DFT results

| Formula | Space group | System | Functional | Remark | Result |
|---|---|---|---|---|---|
| extra Y atom in organosilicate glass (SiCOH) whose bridges are one-quarter CH₂ | - | EF at midgap | r2SCAN+rVV10 on r2SCAN geometries | not checked against measurements; the glass is a bond-switching model | most stable charge state 1 e |
| clean MgO(100) | - | O atom (bonded to H and C, and to Mg of the surface; donating an H bond to O) of intact adsorbed iPrOH, coverage = 0.71/nm2 | r2SCAN+rVV10 | - | length of the O–H bond 0.99 Å; length of the O–C bond 1.44 Å; adsorbate–substrate bond distance d(O–Mg) 2.18 Å; H···O hydrogen-bond length (as donor) 1.75 Å; height relative to the topmost heavy atom of the surface before adsorption 2.1 Å |
| 1L MoS₂ covered by amorphous SiO₂ | - | Si atom (bonded to 3 O at 1.65 to 1.66 Å and 1 Si at 2.42 Å; 1.4 Å from the defect's centre; 3.3 Å into the amorphous SiO2 from the interface) at an O vacancy (charge 0; 2.7 Å into the amorphous SiO2 from the interface) in a stack | HSE06 ΔSCF on HSE06+D3(BJ) geometries | atoms' shifts narrowly missed their lab check; one small model of the interface; the frozen core made Si's shifts 12% too large in test molecules | EB − ⟨EB⟩ for Si 2p (average taken inside the amorphous SiO₂ without the defect) -0.71 eV |
| heavily doped BAs (F-43m) with 1.56% substitution of As by S ([S] = 5.7×10²⁰ cm⁻³) | - | neutral dopants in a periodic supercell, undoped r2SCAN lattice parameters, without SOC | HSE06 on r2SCAN geometries | this method missed its lab check | m*_opt (undoped host, rigid bands, same electron concentration) 0.325 m0; ħω_p (unscreened, undoped host in the RBA, equal electron density) 1.56 eV |
| Sb/Li co-substituted anatase TiO₂ with 3 Sb and 1 Li on the Ti sublattice per 16 f.u. | - | most stable configuration found, fully relaxed cell, C2 symmetry, ideal anatase axes with a ≤ b | PBEsol | the same calculation in r2SCAN+rVV10 missed its lab check | soft-mode frequency (E ∥ a) 258 1/cm; ω_soft (E ∥ b) 258 1/cm; wavenumber of the soft transverse optical phonon polarised along c 321 1/cm; soft-mode fraction of the ionic dielectric tensor component ε_ion,aa 0.12; proportion of the ionic dielectric response along b arising from the soft phonon 0.12; soft-mode share of the c-axis lattice permittivity 0.15 |
| clean Ta(110) surface | - | Cl atom (in Cl3Ta; bonded to Ta) of reacted TaCl5 (split into Cl3Ta (on Ta) and 2 × Cl (on Ta)), coverage = 0.81/nm2 | r2SCAN+rVV10 | other products may be lower | length of the Cl–Ta bond 2.30 Å; height relative to the topmost heavy atom of the surface before adsorption 3.8 Å |
| Ce-substituted Pca2₁ Hf₀.₅Zr₀.₅O₂, 12.5% of cation sites | - | ε = +2% (biaxial), (111) film, Hf₁₄Zr₁₄Ce₄O₆₄ SQS supercell, uniform P reversal along the tetragonal-mediated path | PBEsol | the same calculation in r2SCAN+rVV10 missed its lab check; real films switch at far lower fields | intrinsic Ec from the steepest slope of the path (forward) 7.5 MV/cm; backward intrinsic coercive field (maximum-slope estimate from the switching path) 6.9 MV/cm |
| AlN(0001), with three F for every four top Al atoms | - | surface F atom (bonded to Al; level with the adsorbate-free surface's top heavy atom; one of 3 alike) beside intact adsorbed ZrCl4, coverage 1.00 per nm² | PBEsol ΔSCF on r2SCAN+rVV10 geometries | its lab check passed, but had no case like this; the slab has an unscreened polarization field; the slab's own field lowers the top's lines by roughly 0.55 eV against the substrate's; a bond of the surface opens | BE(F 1s) relative to E_vac of the surface prior to adsorption (single-line experimental calibration) 690.15 eV |
| MoF₆* → MoF₅* + F* over Si-terminated Mo₃Si(110) in the presence of 3.0 N(CH₃)₂ per nm² | - | cell cross-section 1.35 nm^2 | r2SCAN+rVV10//rev-vdW-DF2 | the same calculation in rev-vdW-DF2 missed its lab check on clean surfaces' barriers; the layer rearranges into a higher form than its reference, and a lower one may exist | activation barrier relative to the adsorbed reactant 0.57 eV; coverage-induced shift of the transition-state energy from its clean-surface value, both relative to the gas phase -0.39 eV |
| a-Sc₂O₃ | - | one He atom, most favorable site in one cell, center to nearest glass atom 2.1 Å before insertion, shortest contact after insertion 2.14 Å for He–Sc | PBE0-D3(BJ) on r2SCAN+rVV10 geometries | not checked against measurements; a learned potential made the glass | solution energy (relative to the free gas, negative if bound) 0.55 eV |
| the gas-phase abstraction IrH(PF3)4 + NH2 → Ir(PF3)4 + NH3 | - | - | ωB97X-D3(BJ) | - | ΔSr(T = 298 K, P = 1 bar) 3.8 J/(mol K); zero-point energy difference (products minus reactants) 17.6 kJ/mol |
| zinc-blende GaP | F-43m | interstitial Au, in the lowest form on its migration path | HSE06 | a rival form or path lies close; not checked against measurements | relaxation volume ΔV_rel of the -1 charge state, Fermi energy at the valence band edge 23.1 Å³; relaxation volume in charge state -1 with the Fermi level at the conduction band minimum 26.3 Å³ |
| vacancy-compensated Gd-doped HfO₂ in the antipolar Pbca structure, 6.25% Gd on cation sites, 1.56% V_O on O sites | - | in-plane lattice fixed to the polar phase's (111) plane at +1% biaxial strain, most stable orientation of this phase, one Hf₃₀Gd₂O₆₃ special quasirandom structure | HSE06 on r2SCAN+rVV10 geometries | not checked against measurements; 4f levels left out | energy of the highest filled state with respect to the polar Pca2_1 film's, with the anions as the alignment reference -0.10 eV; ΔEC relative to the polar Pca21 film (aligned at the anions) 0.57 eV |
| N vacancy plus F close to the interface between Si₃N₄ and a polar face of Al₀.₂₅Ga₀.₇₅N | - | within Al₀.₂₅Ga₀.₇₅N at 3.9 Å from interface 1, formed by Si₃N₄ and the metal-polar (0001) surface of Al₀.₂₅Ga₀.₇₅N | r²SCAN | one site in one model; the same calculation in HSE06 missed its lab check | defect transition level (+2/0) above EV of Al₀.₂₅Ga₀.₇₅N 2.07 eV |
| bare Pt(111) | - | Mo atom (bonded to 6 C) of intact adsorbed Mo(CO)6, coverage 0.94 per nm² | r2SCAN ΔSCF on r2SCAN+rVV10 geometries | its lab check passed, but had no case like this; its calibration, in a metal, may not carry over; at best metastable, as a reacted form is lower; less sure for a transition metal in a compound | Mo 3d5/2 binding energy (referenced to the Fermi level, calibrated to one measured line) 227.84 eV |
| a regular C-O bond near the interface of SiO2 on 4H-SiC(1-100) | - | 0.4 Å into the amorphous SiO2 from interface 1, total charge 0, reaction: C-O + HF → C-F + H-O | r²SCAN | one path at one site in one model; may include a change elsewhere in the stack; only H's modes are counted, with one too many at the saddle; not checked against measurements | zero-point vibrational energy (ZPVE) correction to the forward barrier height, with H 0.000 eV; zero-point energy correction to the forward activation energy, with deuterium 0.000 eV; ΔZPE of the reverse barrier with hydrogen -0.018 eV; ΔE_ZPE,rev (D) -0.013 eV; ZPE correction to ΔE_rxn with ordinary hydrogen (protium) 0.018 eV; zero-point energy correction to the reaction energy, with deuterium 0.013 eV |
| hydroxylated monoclinic HfO₂(1̄11) surface bearing 2.3 terminal OH, 2.3 bridging OH and 2.3 H₂O per nm² | - | reaction O-H* + MoO2Cl2 → O-MoO2Cl* + HCl (first ligand exchange), slab area 1.31 nm² per cell | RPBE//r2SCAN+rVV10 | not checked against measurements; includes a rearrangement of the surface; other bonds change too | reactant adsorption energy (negative if bound) -0.07 eV |
| amorphous ternary oxide containing indium and zinc in a mole ratio of 2 to 1 | - | In atom (bonded to 6 O; 3.99 Å from the defect) at an O vacancy (charge 0; the missing O was bonded to 3 In; nearest metals In at 1.9 Å, In at 2.0 Å, In at 2.5 Å, Zn at 3.0 Å and Zn at 3.1 Å) | LAK on r2SCAN geometries | such values missed their lab check, which had only other elements; a learned potential made the glass | ¹¹⁵In quadrupole coupling C_Q (eQV_zz/h) -221 MHz |
| Si | - | chromium-indium pair (Crᵢ–In(Si)), charge +1, spin 2, about Cs symmetry, nucleus: Si with 3 Si at 2.34 to 2.37 Å, 1 In at 2.58 Å and 1 Cr at 2.85 Å, 2.85 Å from the atom with the most spin | HSE06 | the isotropic part lacks core polarization | ²⁹Si isotropic hyperfine coupling constant -5.21 MHz; A_dip(²⁹Si) (A∥ = A_iso + 2A_dip) -1.79 MHz |
| HfZrO4 | Pc | F on O's site next to W on Hf's site, polar orthorhombic phase, Hf and Zr in alternate (001) planes, charge +1, spin 1, on the O site with 2 Hf and 1 Zr at a mean 2.11 Å, about C1 symmetry, nucleus: O with 1 W at 2.07 Å, 2 Zr at 2.15 to 2.28 Å and 1 Hf at 2.23 Å, 2.07 Å from the atom with the most spin | HSE06 | the sign means little, as η is near 1 | e²qQ/h for ¹⁷O -1.58 MHz; EFG asymmetry parameter η 0.97 |
| vapor-phase conversion of MoI₄ and SiH(CH₃)₃ into MoHI₃ and SiI(CH₃)₃ by exchange of ligands | - | - | transition-state theory with Eckart tunneling on r2SCAN-D4//ωB97X-D3(BJ) | not checked against measurements | log10 of the bimolecular rate constant in cm³/(molecule·s) at 100 °C (high-pressure limit) -26.4; log10 of the bimolecular rate constant in cm³/(molecule·s) at 200 °C (high-pressure limit) -24.0; log10 of the bimolecular rate constant in cm³/(molecule·s) at 300 °C (high-pressure limit) -22.3; log10 of the bimolecular rate constant in cm³/(molecule·s) at 400 °C (high-pressure limit) -21.2 |
| reaction Ru(hfac)2(CO)2(g) + 11 Zn(C2H5)2(g) → Ru(s) + 11 Zn(g) + 25 C2H4(g) + 6 CO(g) + 12 HF(g) | - | hfac: hexafluoroacetylacetonate | r2SCAN+rVV10//rev-vdW-DF2 | this method missed its lab check, putting depositions too far uphill | electronic contribution to the reaction energy 30.80 eV; Gibbs free energy of reaction at 200 °C and 1 bar partial pressure of each gas 0.81 eV; Gibbs free energy of reaction at 300 °C and 1 bar partial pressure of each gas -4.98 eV; Gibbs free energy of reaction at 400 °C and 1 bar partial pressure of each gas -10.70 eV |
| the reaction Co(CH2CHCH2)* → Co* + CH2CHCH2* on Co/Si-terminated CoSi2(110) | - | - | rev-vdW-DF2 | - | cobalt-carbon distance in the activated complex (bond being broken) 2.63 Å; imaginary frequency of the transition state (magnitude, rigid slab) 64 1/cm; net adsorbate charge at the transition state from Bader analysis -0.35 e; zero-point vibrational energy correction to the forward reaction barrier -0.01 eV |
| amorphous Ga-Zn oxide (Ga:Zn = 1:2) | - | Zn atom (bonded to 4 O; 3.79 Å from the defect) at interstitial H (charge -1; as a hydroxyl; nearest metals Zn at 2.4 Å, Zn at 2.4 Å, Zn at 2.4 Å, Zn at 2.7 Å and Ga at 2.9 Å) | r²SCAN | not checked against measurements; a learned potential made the glass; it may ionize in a larger cell; metals trap two of the electrons, and in HSE06 such forms are almost never as stable as charge +1; includes a lasting rearrangement of the glass; without the cell's charged background, about 0.2 eV higher per unit of positive charge; with the core hole its sign may differ | ΔEB(Zn 1s, initial state) with respect to the pristine-film Zn average -0.61 eV; initial-state Zn 1s core-level shift (CLS) from the same atom's binding energy in the pristine structure 0.10 eV |
| the reaction AlH(CH3)2* → Al(CH3)2* + H* on Al/Sc-terminated Al3Sc(111) precovered with 4.3 N(CH3)2 per nm² | - | 1.16 nm² cell | rev-vdW-DF2 | this method puts whole depositions too far uphill | reaction energy E_rxn, non-interacting separate adsorbates -0.15 eV |
| substitutional Ru on the Al site 2.1 Å beneath the Al/Ru-terminated (110) surface of RuAl | - | - | RPBE on rescaled rev-vdW-DF2 geometries | the same calculation in rev-vdW-DF2 missed its lab check on pure metals; magnetic, but relaxed without spin | E_f(Ru_Al) with respect to solid Ru and Al 2.12 eV |
| shorted Hf₀.₅Zr₀.₅O₂-based FeCAP (Pca21 phase, (111) orientation) with Ir(111) electrodes | - | 6 cation planes thick, ordered alloy, fcc Ir strained to fit the film, abrupt single-domain model, polarization counted from cubic fluorite, with 1/2 O removed for each outermost cation at its top interface, polarized away from the top interface | LDA on r2SCAN+rVV10 geometries | not checked against measurements | electric field in the film perpendicular to the interfaces (positive in the polarisation direction) 1.7 MV/cm |
| 6-layer stack of BN in Ab Bc Ca Bc Ca Bc stacking | - | stacking written from the bottom layer up, anion sites capitalized | r2SCAN+rVV10 | not checked against measurements | calculated band gap 4.76 eV |
| Si₂N₂O | - | Si primary knock-on atom (PKA), in sinoite (c < b < a), an atom bonded to 3 N and 1 O in a 200-atom cell at 0 K, recoiling along [0.15 0.22 -1], 48° off-bond, 0.8 Å from the N atom 3.1 Å ahead | r2SCAN molecular dynamics | this method missed its lab check in oxides | TDE for any surviving defect 59.0 eV |
| α-cristobalite SiO₂(101) with a single-silanol density of 4.9 nm⁻² | - | band of the umbrella of CH3 bonded to Si (3 modes per cell) at the reacting site after the step O-H* + SiMe3(NMe2) → O-SiMe3* + HNMe2, supercell cross-section 1.6 nm² | HSE06-D3(BJ) | not checked against measurements; the product may have lower forms | IR intensity per cell with the field normal to the surface 21 km/mol |
| W | Im-3m | step along [0-11] (that of faces tilted towards (100)) on the (211) surface, unreconstructed, one layer high, from the vicinal (833) surface with terraces 10.0 Å wide | PBEsol | such dipoles came out smaller than the few measured ones | step-induced dipole moment μ per edge repeat (μ > 0 lowers the work function) 0.197 D |
| hydroxylated α-Al₂O₃(0001), with 15.3 bridging OH per nm² | - | reaction O-SiH2(NEt2)* + H2O → O-SiH2(OH)* + HNEt2 (co-reactant's ligand exchange; following O-H* + SiH2(NEt2)2 → O-SiH2(NEt2)* + HNEt2; the grafted Si is bonded to one O of the surface), slab area 1.37 nm² per cell | transition-state theory on RPBE//r2SCAN+rVV10 | r2SCAN+rVV10 missed its lab check on barriers; a higher saddle may lie on the way | common logarithm of the reaction rate in s⁻¹ per open site under 1 Torr of reactant gas at 100 °C -18.8; common logarithm of the reaction rate in s⁻¹ per open site under 1 Torr of reactant gas at 200 °C -14.4; common logarithm of the reaction rate in s⁻¹ per open site under 1 Torr of reactant gas at 300 °C -11.5; common logarithm of the reaction rate in s⁻¹ per open site under 1 Torr of reactant gas at 400 °C -9.5; decadic logarithm of the unimolecular rate constant (s⁻¹) for reaction of the adsorbed complex at 100 °C -10.5 |